Simulation summary

Q: What does r²SCAN give for lanthanum gallium telluride (La3GaTe2) (space group Fddd)?
A: The volume per atom is 33.7 Å³ per atom.

Task: estimate the r²SCAN result for olivine-type MgAl2S4.
Answer: theoretical density 2.55 g/cm^3, energy relative to the most stable decomposition products -31 meV/atom and E_coh 4.36 eV per atom

Task: estimate the the study of a defect (r²SCAN+rVV10, against HSE06's band edges) result for interstitial S in Cd5TeSe4 (space group P3m1).
Answer: ΔH_f of the defect at E_F = E_VBM + E_g/2 in its most favorable growth limit 1.84 eV and midgap interstitial formation energy E_form relative to the elemental phase 1.31 eV

Q: What does an optimally tuned hybrid (PBE-based, with a spin-orbit correction) give for lanthanum bismuth oxide (La3BiO6) (space group Cmcm)?
A: The calculated direct–fundamental bandgap difference (optimally tuned hybrid functional) is 0.00 eV.

Task: estimate the r²SCAN result for MnCoGe (space group Pnma).
Answer: energy cost of the most favourable interchange of two atoms of different species 1.37 eV

Task: estimate the HSE result for indium tin sulfide (In4SnS4) (space group Pa-3).
Answer: calculated energy band gap 2.08 eV

Task: estimate the r²SCAN result for LiNi3Ga4 intermetallic (space group R-3m).
Answer: ΔH_f -0.35 eV per atom

Task: estimate the r²SCAN, against HSE06's band edges result for Be_Ga in CaFe2O4-type CaGa2O4.
Answer: acceptor ionization energy ΔE_A from the valence band edge 1.33 eV and energy separation between the deepest defect level and the nearest band edge 1.33 eV